| Formula | Case | Functional | Remark | Result |
|---|---|---|---|---|
| pre-reaction complex of the gas-phase ligand exchange WH3(O)Cl + BH3 → WH4(O) + BH2Cl | spin multiplicity 1 | ωB97X-V | - | sum of Hirshfeld charges on the atoms of the first reactant 0.07 e |
| the product complex of the gas-phase protolysis Rh(CH3O)F5 + CH3OH → Rh(CH3O)2F4 + HF | doublet | ωB97X-D3(BJ) | spin-contaminated | sum of Hirshfeld charges on the atoms of the first reactant -0.39 e; net spin population on the first reactant fragment 1.95 |
| the reactant complex of the gas-phase protolysis NiH(tmeda)Cl + H2 → NiH2(tmeda) + HCl | triplet; tmeda: tetramethylethylenediamine | ωB97X-D3(BJ) | - | sum of Hirshfeld charges on the atoms of the first reactant 0.01 e; net spin population on the first reactant fragment 2.00 |